Q: What does r²SCAN give for a Si dangling bond (backed by three Si, a centre of the Pb family) near the interface of SiO2 on Si0.75Ge0.25(110) strained to Si (0.7 Å into the Si0.75Ge0.25 from interface 2, total charge +1, reaction: Si-H + H on an anion → bare Si + H2) (remark: one path at one site in one model; the H2 is bound to the site; only H's modes are counted; the same calculation in HSE06 missed its lab check)?
A: The zero-point correction to the forward barrier (with hydrogen) is -0.131 eV, the zero-point correction to the forward barrier (with deuterium) is -0.092 eV, the zero-point correction to the reverse barrier (with hydrogen) is -0.016 eV, the zero-point correction to the reverse barrier (with deuterium) is -0.011 eV, the zero-point correction to the reaction energy (with hydrogen) is -0.114 eV and the zero-point correction to the reaction energy (with deuterium) is -0.081 eV.

Q: What does r²SCAN give for an O vacancy near the interface of monoclinic HfO2(001) on amorphous SiO2 (0.5 Å into the monoclinic HfO2 from interface 2, total charge +1, reaction: H in the O vacancy → the vacancy + H on a nearby anion) (remark: one path at one site in one model; only H's modes are counted; not checked against measurements)?
A: The zero-point correction to the forward barrier (with hydrogen) is -0.073 eV, the zero-point correction to the forward barrier (with deuterium) is -0.051 eV, the zero-point correction to the reverse barrier (with hydrogen) is -0.140 eV, the zero-point correction to the reverse barrier (with deuterium) is -0.099 eV, the zero-point correction to the reaction energy (with hydrogen) is 0.067 eV and the zero-point correction to the reaction energy (with deuterium) is 0.047 eV.

Q: What does r²SCAN give for Si dangling bond (two Si and one O back bonds) near the interface of HfO2 on Si(001) with a SiO2 interlayer (0.5 Å into the Si from interface 4, the lower (001) face of Si against SiO2, total charge 0, reaction: Si-H → bare Si + H in a nearby bond) (remark: one path at one site in one model; the bonds that change differ from those named; only H's modes are counted; the same calculation in HSE06 missed its lab check)?
A: The zero-point correction to the forward barrier (with hydrogen) is -0.058 eV, the zero-point correction to the forward barrier (with deuterium) is -0.041 eV, the zero-point correction to the reverse barrier (with hydrogen) is -0.065 eV, the zero-point correction to the reverse barrier (with deuterium) is -0.046 eV, the zero-point correction to the reaction energy (with hydrogen) is 0.007 eV and the zero-point correction to the reaction energy (with deuterium) is 0.005 eV.

Task: estimate the r²SCAN result for a Si•(Si₂Ge) dangling bond near the SiO2/Si0.5Ge0.5(001) interface with the Si0.5Ge0.5 held to the Si in-plane lattice (0.8 Å into the Si0.5Ge0.5 from interface 2, total charge 0, reaction: Si• + H2O → Si-OH + H) (remark: one path at one site in one model; the released atom ends up bonded, not free; only H's modes are counted; not checked against measurements).
Answer: zero-point correction to the forward barrier (with hydrogen) -0.228 eV, zero-point correction to the forward barrier (with deuterium) -0.161 eV, zero-point correction to the reverse barrier (with hydrogen) -0.110 eV, zero-point correction to the reverse barrier (with deuterium) -0.078 eV, zero-point correction to the reaction energy (with hydrogen) -0.118 eV and zero-point correction to the reaction energy (with deuterium) -0.084 eV

Task: estimate the r²SCAN result for a-HfO2/a-InGaZn4O7 interface with a nearby oxygen vacancy (0.6 Å into the amorphous InGaZn4O7 from interface 1, total charge 0, reaction: the O vacancy + H2 → 2 H on its cations) (remark: one path at one site in one model; the H2 is bound to the site; the reactants have a lower arrangement; the products have a lower arrangement; only H's modes are counted, with one too many at the saddle; not checked against measurements).
Answer: zero-point correction to the forward barrier (with hydrogen) -0.079 eV, zero-point correction to the forward barrier (with deuterium) -0.056 eV, zero-point correction to the reverse barrier (with hydrogen) -0.054 eV, zero-point correction to the reverse barrier (with deuterium) -0.038 eV, zero-point correction to the reaction energy (with hydrogen) -0.025 eV and zero-point correction to the reaction energy (with deuterium) -0.018 eV

Q: What does r²SCAN give for near-interface V_N, Si3N4 on the polar faces of GaN (0.8 Å into the GaN from interface 2, the N face, (000-1), of GaN against Si3N4, total charge +2, reaction: H in the N vacancy → the vacancy + H on a nearby anion) (remark: one path at one site in one model; only H's modes are counted; not checked against measurements)?
A: The zero-point correction to the forward barrier (with hydrogen) is -0.077 eV, the zero-point correction to the forward barrier (with deuterium) is -0.055 eV, the zero-point correction to the reverse barrier (with hydrogen) is -0.201 eV, the zero-point correction to the reverse barrier (with deuterium) is -0.142 eV, the zero-point correction to the reaction energy (with hydrogen) is 0.124 eV and the zero-point correction to the reaction energy (with deuterium) is 0.088 eV.

Task: estimate the r²SCAN result for a regular O atom near the interface of amorphous Al2O3 on β-Ga2O3(-201) (3.4 Å into the amorphous Al2O3 from interface 2, total charge +1, reaction: O-H → H on another O, sought towards the channel's middle) (remark: one path at one site in one model; the products have a lower arrangement; only H's modes are counted; not checked against measurements).
Answer: zero-point correction to the forward barrier (with hydrogen) -0.147 eV, zero-point correction to the forward barrier (with deuterium) -0.104 eV, zero-point correction to the reverse barrier (with hydrogen) -0.149 eV, zero-point correction to the reverse barrier (with deuterium) -0.105 eV, zero-point correction to the reaction energy (with hydrogen) 0.002 eV and zero-point correction to the reaction energy (with deuterium) 0.001 eV

Task: estimate the r²SCAN result for a C dangling bond (backed by three Si) near the interface of SiO2 on the polar faces of 4H-SiC (0.8 Å into the 4H-SiC from interface 2, the C face, (000-1), of 4H-SiC against SiO2, total charge 0, reaction: C• + H2 → C-H + H) (remark: one path at one site in one model; the products have a lower arrangement; only H's modes are counted; the same calculation in HSE06 missed its lab check).
Answer: zero-point correction to the forward barrier (with hydrogen) -0.108 eV, zero-point correction to the forward barrier (with deuterium) -0.076 eV, zero-point correction to the reverse barrier (with hydrogen) -0.067 eV, zero-point correction to the reverse barrier (with deuterium) -0.048 eV, zero-point correction to the reaction energy (with hydrogen) -0.040 eV and zero-point correction to the reaction energy (with deuterium) -0.029 eV

Q: What does r²SCAN give for a-Al2O3/a-InGaZn4O7 interface with a nearby oxygen vacancy (5.2 Å into the amorphous Al2O3 from interface 1, total charge +2, reaction: H in the O vacancy + H on a nearby anion → the vacancy + H2) (remark: one path at one site in one model; an end point may not be fully relaxed; may include a change elsewhere in the stack; more than one step, with one saddle converged; the reactants have a lower arrangement; the products have a lower arrangement; only H's modes are counted, with one too many at the saddle; not checked against measurements)?
A: The zero-point correction to the forward barrier (with hydrogen) is -0.001 eV, the zero-point correction to the forward barrier (with deuterium) is 0.000 eV, the zero-point correction to the reverse barrier (with hydrogen) is 0.030 eV, the zero-point correction to the reverse barrier (with deuterium) is 0.021 eV, the zero-point correction to the reaction energy (with hydrogen) is -0.030 eV and the zero-point correction to the reaction energy (with deuterium) is -0.021 eV.

Q: What does r²SCAN give for a Si dangling bond back-bonded to three Si atoms near the SiO2/Si(001) interface (model 3) (0.8 Å into the Si from interface 2, total charge +1, reaction: Si-H + H on an anion → bare Si + H2) (remark: one path at one site in one model; the H2 is bound to the site; the reactants have a lower arrangement; only H's modes are counted; the same calculation in HSE06 missed its lab check)?
A: The zero-point correction to the forward barrier (with hydrogen) is -0.118 eV, the zero-point correction to the forward barrier (with deuterium) is -0.084 eV, the zero-point correction to the reverse barrier (with hydrogen) is -0.005 eV, the zero-point correction to the reverse barrier (with deuterium) is -0.003 eV, the zero-point correction to the reaction energy (with hydrogen) is -0.114 eV and the zero-point correction to the reaction energy (with deuterium) is -0.080 eV.

Q: What does r²SCAN give for regular Hf–O bond near the interface between amorphous InGa3Zn2O8 and amorphous HfO2 on top of it (3.0 Å into the amorphous HfO2 from interface 1, total charge 0, reaction: Hf-O + H2 → Hf-H + H-O) (remark: one path at one site in one model; the reactants have a lower arrangement; the products have a lower arrangement; only H's modes are counted; not checked against measurements)?
A: The zero-point correction to the forward barrier (with hydrogen) is -0.082 eV, the zero-point correction to the forward barrier (with deuterium) is -0.058 eV, the zero-point correction to the reverse barrier (with hydrogen) is -0.131 eV, the zero-point correction to the reverse barrier (with deuterium) is -0.093 eV, the zero-point correction to the reaction energy (with hydrogen) is 0.049 eV and the zero-point correction to the reaction energy (with deuterium) is 0.034 eV.

Q: What does r²SCAN give for a Si dangling bond (backed by two Ge and one O) near the interface of HfO2/SiO2 on Si0.75Ge0.25(001) strained to Si (0.4 Å into the Si0.75Ge0.25 from interface 4, the lower (001) face of Si0.75Ge0.25 against SiO2, total charge 0, reaction: Si-H → bare Si + H in a nearby bond) (remark: one path at one site in one model; the bonds that change differ from those named; only H's modes are counted; the same calculation in HSE06 missed its lab check)?
A: The zero-point correction to the forward barrier (with hydrogen) is -0.069 eV, the zero-point correction to the forward barrier (with deuterium) is -0.048 eV, the zero-point correction to the reverse barrier (with hydrogen) is -0.078 eV, the zero-point correction to the reverse barrier (with deuterium) is -0.055 eV, the zero-point correction to the reaction energy (with hydrogen) is 0.010 eV and the zero-point correction to the reaction energy (with deuterium) is 0.007 eV.

Task: estimate the r²SCAN result for a regular Si-O bond near the interface of SiO2 on GaN(1-100) (1.3 Å into the amorphous SiO2 from interface 1, total charge 0, reaction: Si-O + H2 → Si-H + H-O) (remark: one path at one site in one model; only H's modes are counted; not checked against measurements).
Answer: zero-point correction to the forward barrier (with hydrogen) 0.081 eV, zero-point correction to the forward barrier (with deuterium) 0.057 eV, zero-point correction to the reverse barrier (with hydrogen) -0.124 eV, zero-point correction to the reverse barrier (with deuterium) -0.088 eV, zero-point correction to the reaction energy (with hydrogen) 0.205 eV and zero-point correction to the reaction energy (with deuterium) 0.145 eV

Q: What does r²SCAN give for a-SiO2/a-InGaZnO4 interface with a nearby oxygen vacancy (5.9 Å into the amorphous SiO2 from interface 2, total charge 0, reaction: Si-Si + H2O → Si-OH + H-Si) (remark: one path at one site in one model; only H's modes are counted; not checked against measurements)?
A: The zero-point correction to the forward barrier (with hydrogen) is -0.145 eV, the zero-point correction to the forward barrier (with deuterium) is -0.103 eV, the zero-point correction to the reverse barrier (with hydrogen) is -0.092 eV, the zero-point correction to the reverse barrier (with deuterium) is -0.065 eV, the zero-point correction to the reaction energy (with hydrogen) is -0.053 eV and the zero-point correction to the reaction energy (with deuterium) is -0.038 eV.

Q: What does r²SCAN give for a Si dangling bond (backed by three Si, a centre of the Pb family) near the interface of Si4O5N2/Si(001) (0.9 Å into the Si from interface 1, total charge 0, reaction: Si-H + HF → Si-F + H2) (remark: one path at one site in one model; the reactants have a lower arrangement; only H's modes are counted; not checked against measurements)?
A: The zero-point correction to the forward barrier (with hydrogen) is -0.082 eV, the zero-point correction to the forward barrier (with deuterium) is -0.058 eV, the zero-point correction to the reverse barrier (with hydrogen) is -0.037 eV, the zero-point correction to the reverse barrier (with deuterium) is -0.026 eV, the zero-point correction to the reaction energy (with hydrogen) is -0.045 eV and the zero-point correction to the reaction energy (with deuterium) is -0.032 eV.

Task: estimate the r²SCAN result for a-HfO2/a-InGaZnO4 interface with a nearby oxygen vacancy (0.1 Å into the amorphous InGaZnO4 from interface 2, total charge +2, reaction: H in the O vacancy + H on a nearby anion → the vacancy + H2) (remark: one path at one site in one model; the reactants have a lower arrangement; only H's modes are counted; not checked against measurements).
Answer: zero-point correction to the forward barrier (with hydrogen) -0.078 eV, zero-point correction to the forward barrier (with deuterium) -0.055 eV, zero-point correction to the reverse barrier (with hydrogen) -0.039 eV, zero-point correction to the reverse barrier (with deuterium) -0.028 eV, zero-point correction to the reaction energy (with hydrogen) -0.039 eV and zero-point correction to the reaction energy (with deuterium) -0.027 eV

Q: What does r²SCAN give for an N DB with three Al back bonds near the Al2O3/(0001) Al0.25Ga0.75N interface (1.1 Å into the Al0.25Ga0.75N from interface 2, the N face, (000-1), of Al0.25Ga0.75N against Al2O3, total charge +1, reaction: among the atoms of N-H + H on an anion, a step that breaks N-H, Al-O and O-H and forms N-H and O-H) (remark: one path at one site in one model; a more direct path may be much lower; only H's modes are counted, with one too many at the saddle; not checked against measurements)?
A: The zero-point correction to the forward barrier (with hydrogen) is -0.121 eV, the zero-point correction to the forward barrier (with deuterium) is -0.085 eV, the zero-point correction to the reverse barrier (with hydrogen) is -0.116 eV, the zero-point correction to the reverse barrier (with deuterium) is -0.082 eV, the zero-point correction to the reaction energy (with hydrogen) is -0.005 eV and the zero-point correction to the reaction energy (with deuterium) is -0.003 eV.

Q: What does r²SCAN give for an As dangling bond (backed by one Al, one Ga and one In) near the interface of Al2O3 on As-terminated In0.5Ga0.5As(001) (1.0 Å into the In0.5Ga0.5As from interface 2, the lower As-terminated (001) face of In0.5Ga0.5As against Al2O3, total charge 0, reaction: As-H + H′2 → As-H′ + HH′) (remark: one path at one site in one model; an end point may not be fully relaxed; more than one step, with one saddle converged; only H's modes are counted; not checked against measurements)?
A: The zero-point correction to the forward barrier (with hydrogen) is -0.098 eV, the zero-point correction to the forward barrier (with deuterium) is -0.069 eV, the zero-point correction to the reverse barrier (with hydrogen) is -0.098 eV, the zero-point correction to the reverse barrier (with deuterium) is -0.069 eV, the zero-point correction to the reaction energy (with hydrogen) is 0.000 eV and the zero-point correction to the reaction energy (with deuterium) is 0.000 eV.

Task: estimate the r²SCAN result for a regular Ga-O bond near the interface of amorphous Al2O3 on amorphous InGaZnO4 (1.1 Å into the amorphous InGaZnO4 from interface 2, total charge 0, reaction: Ga-O + H2 → Ga-H + H-O) (remark: one path at one site in one model; may include a change elsewhere in the stack; the bonds that change differ from those named; only H's modes are counted; not checked against measurements).
Answer: zero-point correction to the forward barrier (with hydrogen) -0.058 eV, zero-point correction to the forward barrier (with deuterium) -0.041 eV, zero-point correction to the reverse barrier (with hydrogen) -0.102 eV, zero-point correction to the reverse barrier (with deuterium) -0.072 eV, zero-point correction to the reaction energy (with hydrogen) 0.044 eV and zero-point correction to the reaction energy (with deuterium) 0.031 eV

Task: estimate the r²SCAN result for a Ge dangling bond (backed by three Ge) near the interface of Al2O3 on Ge(001) (0.6 Å into the Ge from interface 2, the lower (001) face of Ge against Al2O3, total charge 0, reaction: Ge• + H2 → Ge-H + H) (remark: one path at one site in one model; the released atom ends up bonded, not free; an end point may not be fully relaxed; only H's modes are counted; not checked against measurements).
Answer: zero-point correction to the forward barrier (with hydrogen) -0.168 eV, zero-point correction to the forward barrier (with deuterium) -0.119 eV, zero-point correction to the reverse barrier (with hydrogen) -0.184 eV, zero-point correction to the reverse barrier (with deuterium) -0.130 eV, zero-point correction to the reaction energy (with hydrogen) 0.016 eV and zero-point correction to the reaction energy (with deuterium) 0.011 eV

Task: estimate the r²SCAN result for a-HfO2/a-In3GaZn2O8 interface with a nearby oxygen vacancy (5.1 Å into the amorphous HfO2 from interface 1, total charge +2, reaction: H in the O vacancy + H on a nearby anion → the vacancy + H2) (remark: one path at one site in one model; the reactants have a lower arrangement; only H's modes are counted; not checked against measurements).
Answer: zero-point correction to the forward barrier (with hydrogen) -0.128 eV, zero-point correction to the forward barrier (with deuterium) -0.091 eV, zero-point correction to the reverse barrier (with hydrogen) -0.073 eV, zero-point correction to the reverse barrier (with deuterium) -0.051 eV, zero-point correction to the reaction energy (with hydrogen) -0.056 eV and zero-point correction to the reaction energy (with deuterium) -0.039 eV

Task: estimate the r²SCAN result for a C dangling bond (backed by three C) near the interface of SiO2 on diamond(111) (0.8 Å into the diamond from interface 2, total charge 0, reaction: C• + H2 → C-H + H) (remark: one path at one site in one model; only H's modes are counted; not checked against measurements).
Answer: zero-point correction to the forward barrier (with hydrogen) -0.070 eV, zero-point correction to the forward barrier (with deuterium) -0.049 eV, zero-point correction to the reverse barrier (with hydrogen) -0.064 eV, zero-point correction to the reverse barrier (with deuterium) -0.045 eV, zero-point correction to the reaction energy (with hydrogen) -0.006 eV and zero-point correction to the reaction energy (with deuterium) -0.004 eV

Task: estimate the r²SCAN result for a-Al2O3/a-In3GaZn2O8 interface with a nearby oxygen vacancy (2.1 Å into the amorphous Al2O3 from interface 2, total charge +2, reaction: H in the O vacancy + H on a nearby anion → the vacancy + H2) (remark: one path at one site in one model; the reactants have a lower arrangement; only H's modes are counted; not checked against measurements).
Answer: zero-point correction to the forward barrier (with hydrogen) -0.080 eV, zero-point correction to the forward barrier (with deuterium) -0.056 eV, zero-point correction to the reverse barrier (with hydrogen) 0.044 eV, zero-point correction to the reverse barrier (with deuterium) 0.031 eV, zero-point correction to the reaction energy (with hydrogen) -0.123 eV and zero-point correction to the reaction energy (with deuterium) -0.087 eV

Q: What does r²SCAN give for a Ga dangling bond (backed by three N) near the interface of Al2SiO5 on GaN(0001) (0.9 Å into the GaN from interface 1, the Ga face, (0001), of GaN against Al2SiO5, total charge 0, reaction: Ga• + HF → Ga-F + H) (remark: one path at one site in one model; the start is hardly a minimum; only H's modes are counted, with one too many at the saddle; not checked against measurements)?
A: The zero-point correction to the forward barrier (with hydrogen) is -0.059 eV, the zero-point correction to the forward barrier (with deuterium) is -0.042 eV, the zero-point correction to the reverse barrier (with hydrogen) is 0.047 eV, the zero-point correction to the reverse barrier (with deuterium) is 0.034 eV, the zero-point correction to the reaction energy (with hydrogen) is -0.106 eV and the zero-point correction to the reaction energy (with deuterium) is -0.075 eV.

Q: What does r²SCAN give for an O vacancy near the interface of amorphous HfO2 on amorphous In2O3 (0.5 Å into the amorphous In2O3 from interface 2, total charge 0, reaction: the O vacancy + H2 → 2 H on its cations) (remark: one path at one site in one model; only H's modes are counted, with one too many at the saddle; not checked against measurements)?
A: The zero-point correction to the forward barrier (with hydrogen) is -0.033 eV, the zero-point correction to the forward barrier (with deuterium) is -0.023 eV, the zero-point correction to the reverse barrier (with hydrogen) is -0.044 eV, the zero-point correction to the reverse barrier (with deuterium) is -0.031 eV, the zero-point correction to the reaction energy (with hydrogen) is 0.011 eV and the zero-point correction to the reaction energy (with deuterium) is 0.008 eV.

Q: What does r²SCAN give for near-interface trivalent silicon (two N back bonds, one O back bond), Si2N2O on Si(001) (3.5 Å into the amorphous Si2N2O from interface 1, total charge 0, reaction: Si• + HF → Si-F + H) (remark: one path at one site in one model; the released atom ends up bonded, not free; an end point may not be fully relaxed; only H's modes are counted; not checked against measurements)?
A: The zero-point correction to the forward barrier (with hydrogen) is -0.169 eV, the zero-point correction to the forward barrier (with deuterium) is -0.119 eV, the zero-point correction to the reverse barrier (with hydrogen) is -0.027 eV, the zero-point correction to the reverse barrier (with deuterium) is -0.019 eV, the zero-point correction to the reaction energy (with hydrogen) is -0.142 eV and the zero-point correction to the reaction energy (with deuterium) is -0.101 eV.

Task: estimate the r²SCAN result for an N dangling bond (backed by two Ga and one Al) near the interface of Si3N4 on the polar faces of Al0.25Ga0.75N (0.9 Å into the Al0.25Ga0.75N from interface 2, the N face, (000-1), of Al0.25Ga0.75N against Si3N4, total charge 0, reaction: N• + H2 → N-H + H) (remark: one path at one site in one model; the released atom ends up bonded, not free; only H's modes are counted; not checked against measurements).
Answer: zero-point correction to the forward barrier (with hydrogen) -0.077 eV, zero-point correction to the forward barrier (with deuterium) -0.054 eV, zero-point correction to the reverse barrier (with hydrogen) -0.196 eV, zero-point correction to the reverse barrier (with deuterium) -0.138 eV, zero-point correction to the reaction energy (with hydrogen) 0.119 eV and zero-point correction to the reaction energy (with deuterium) 0.084 eV

Q: What does r²SCAN give for a regular O atom near the interface of amorphous Al2O3 on ZnO(11-20) (3.1 Å into the amorphous Al2O3 from interface 1, total charge +1, reaction: O-H → H on another O, sought towards the channel's middle) (remark: one path at one site in one model; only H's modes are counted; not checked against measurements)?
A: The zero-point correction to the forward barrier (with hydrogen) is -0.125 eV, the zero-point correction to the forward barrier (with deuterium) is -0.088 eV, the zero-point correction to the reverse barrier (with hydrogen) is -0.134 eV, the zero-point correction to the reverse barrier (with deuterium) is -0.095 eV, the zero-point correction to the reaction energy (with hydrogen) is 0.010 eV and the zero-point correction to the reaction energy (with deuterium) is 0.007 eV.

Task: estimate the r²SCAN result for a Si dangling bond (backed by three Si) near the interface of HfO2 on Si(001) (0.6 Å into the Si from interface 1, the upper (001) face of Si against HfO2, total charge 0, reaction: Si• + H2O → Si-OH + H) (remark: one path at one site in one model; the released atom ends up bonded, not free; an end point may not be fully relaxed; more than one step, with one saddle converged; only H's modes are counted; not checked against measurements).
Answer: zero-point correction to the forward barrier (with hydrogen) -0.211 eV, zero-point correction to the forward barrier (with deuterium) -0.149 eV, zero-point correction to the reverse barrier (with hydrogen) -0.076 eV, zero-point correction to the reverse barrier (with deuterium) -0.054 eV, zero-point correction to the reaction energy (with hydrogen) -0.135 eV and zero-point correction to the reaction energy (with deuterium) -0.095 eV

Task: estimate the r²SCAN result for a Ge dangling bond (backed by two Ge and one Si) near the interface of SiO2 on relaxed Si0.25Ge0.75(001) (0.5 Å into the Si0.25Ge0.75 from interface 2, total charge 0, reaction: Ge• + H2 → Ge-H + H) (remark: one path at one site in one model; the released atom ends up bonded, not free; the reactants have a lower arrangement; only H's modes are counted, with one too many at the saddle; the same calculation in HSE06 missed its lab check).
Answer: zero-point correction to the forward barrier (with hydrogen) -0.075 eV, zero-point correction to the forward barrier (with deuterium) -0.053 eV, zero-point correction to the reverse barrier (with hydrogen) -0.089 eV, zero-point correction to the reverse barrier (with deuterium) -0.063 eV, zero-point correction to the reaction energy (with hydrogen) 0.014 eV and zero-point correction to the reaction energy (with deuterium) 0.010 eV

Q: What does r²SCAN give for a-Al2O3/a-SiO2 interface with a nearby oxygen vacancy (1.2 Å into the amorphous Al2O3 from interface 1, total charge +1, reaction: H in the O vacancy → the vacancy + H on a nearby anion) (remark: one path at one site in one model; an end point may not be fully relaxed; may include a change elsewhere in the stack; only H's modes are counted; not checked against measurements)?
A: The zero-point correction to the forward barrier (with hydrogen) is -0.052 eV, the zero-point correction to the forward barrier (with deuterium) is -0.037 eV, the zero-point correction to the reverse barrier (with hydrogen) is -0.135 eV, the zero-point correction to the reverse barrier (with deuterium) is -0.095 eV, the zero-point correction to the reaction energy (with hydrogen) is 0.083 eV and the zero-point correction to the reaction energy (with deuterium) is 0.059 eV.

Task: estimate the r²SCAN result for a Ge dangling bond with mixed back-bonding (two O, one Ge) near GeO2-covered Ge(001), model 2 (1.1 Å into the amorphous GeO2 from interface 1, total charge +1, reaction: Ge-H + H on an anion → bare Ge + H2) (remark: one path at one site in one model; the bonds that change differ from those named; only H's modes are counted; not checked against measurements).
Answer: zero-point correction to the forward barrier (with hydrogen) -0.133 eV, zero-point correction to the forward barrier (with deuterium) -0.094 eV, zero-point correction to the reverse barrier (with hydrogen) 0.018 eV, zero-point correction to the reverse barrier (with deuterium) 0.013 eV, zero-point correction to the reaction energy (with hydrogen) -0.151 eV and zero-point correction to the reaction energy (with deuterium) -0.107 eV